Formula, Symmetry, System, Functional, Remark, Result
CaAsO2Cl, P21/m, -, r²SCAN, -, atomic volume 17.9 Å3/atom
Ba5SrS2Se4, C2/m, -, r2SCAN+D3(BJ)+SOC, -, atomic volume 34.0 Å3/atom
V2Co, I4/mcm, -, PBEsol, -, C33 402.1 GPa; C44 74.55 GPa; Hill-averaged Poisson ratio 0.356; polycrystalline longitudinal elastic wave velocity v_l 6.627 km/s; v_t (polycrystal) 3.130 km/s; Debye temperature Θ_D from the average sound velocity 455.4 K
Ga2BP3, Cmc21, "+1.5% uniaxial strain along [010], other dimensions held", LC-ωPBE, -, calculated smallest direct gap 6.697 eV
AsS2, C2/m, -, r2SCAN+D3(BJ), -, atomic volume 20.7 Å3/atom
magnesium carbodiimide, R-3m, -, PBEsol, without LO-TO splitting, ω_max(Γ) 2146 cm⁻¹
Zr3Pt4P4, I-42m, -, r²SCAN, -, hole effective mass (harmonic mean over directions) 0.291 m_e
FeGa, Cmcm, -, r2SCAN+rVV10, not the ground state, formation energy per atom 0.04 eV atom⁻¹
D022 VNi3, -, -1.5% (001) biaxial strain, r²SCAN, -, lowest zone-center optical phonon frequency (negative if imaginary) 215.0 cm⁻¹
PtPd3, Cmmm, -, HSE06, doubtful: it includes the strain energy of another functional's geometry, formation energy per atom -0.02 eV atom⁻¹
Hg7S2Se2Te3, C2/m, -, r²SCAN, -, formation energy per atom -0.07 eV atom⁻¹
1T-niobium(IV) selenide, P-3m1, "under uniaxial strain of +1.5% in the [1-100] direction, other dimensions fixed", optPBE-vdW, -, "near-Fermi-level density of states (DOS, window half-width ≈ 0.2 eV) 0.667 states/eV per atom; average Fermi velocity 4.051 10⁵ m/s; energy relative to the unstrained structure 1.544 meV per atom; uniaxial tensile stress (negative in compression) 1.586 GPa"
KAlS2, Ama2, -, LDA, -, formation energy per atom -1.38 eV atom⁻¹
MoNiAl2, P4/mmm, -, HSE06, -, compression modulus 179 GPa
Ga2Al2PBi3, P3m1, -, r²SCAN, doubtful, lattice thermal conductivity parallel to c (300 K) 6.115 W m⁻¹ K⁻¹
orthorhombic NiGe, Pnma, -2% uniaxial strain along [001], PBEsol, -, lowest zone-center optical phonon frequency (negative if imaginary) 107.4 cm⁻¹
Cu2Pb3Se2Te3, R3m, -, r²SCAN, -, atomic volume 26.5 Å3/atom
Hf2VMo2, R-3m, -, r2SCAN+SOC, -, atomic volume 17.3 Å3/atom
Ge4RuP4, P1, -, HSE12s, -, atomic volume 17.9 Å3/atom
Mg2LiInSe4, Cm, -, PBEsol, -, atomic volume 26.0 Å3/atom
Hf2PtH2, I4/mmm, -, HSE06, -, C33 225.0 GPa; C44 57.96 GPa; Hill-averaged Poisson ratio 0.389; polycrystalline longitudinal elastic wave velocity v_l 3.894 km/s; v_t (polycrystal) 1.659 km/s; Debye temperature Θ_D from the average sound velocity 239.8 K
YIr2Sn, I4/mmm, -, PBEsol, -, formation energy per atom -0.53 eV atom⁻¹
Zr3ZnGa3Ge2, P-62m, -, r²SCAN, -, "near-Fermi-level density of states (DOS, window half-width ≈ 0.2 eV) 0.516 states/eV per atom"
MgCd3SeTe3, Pmm2, -, PBEsol, -, calculated E_g 0.85 eV
K2AgIrCl6, P-3m1, "under uniaxial strain of +1% in the [1-100] direction, other dimensions fixed", r²SCAN, -, lowest zone-center optical phonon frequency (negative if imaginary) -30.57 cm⁻¹
Al2TaNbO8, Immm, -, r²SCAN, -, calculated smallest direct gap 2.081 eV
Cs2LiGaCl6, P-3m1, -, r2SCAN-L, -, atomic volume 26.8 Å3/atom
Ca2AuAs, Fm-3m, -, rSCAN, -, atomic volume 23.6 Å3/atom
NbCoGa2, P4/mmm, -3% strain applied along the [100] axis, optB86b-vdW+SOC, -, "near-Fermi-level density of states (DOS, window half-width ≈ 0.2 eV) 0.535 states/eV per atom; maximum spin magnetic moment on a single atom 0.322 μ_B; magnitude of the largest atomic orbital magnetic moment 0.016 μ_B"
CaAuGa6, P4/mmm, -, HSE06, doubtful: it includes the strain energy of another functional's geometry, formation energy per atom -0.32 eV atom⁻¹
Ga3AlBi3N, Pmm2, -, HSE06, -, formation energy per atom -0.02 eV atom⁻¹
K2AuF, R-3m, using the Rb2AuF cell parameters, HSE06, -, calculated smallest direct gap 3.080 eV